Computed values

r2SCAN+rVV10 gives a single Mg adatom on monolayer MoTe2 a distance to the nearest Te atom (at the easiest hop's saddle) of 3.30 Å, a height above the clean surface's outermost atom (at the easiest hop's saddle) of 2.77 Å, a Bader charge (at the easiest hop's saddle) of 0.37 e and a magnitude of its Hirshfeld spin moment (at the easiest hop's saddle) of 0.00 μB.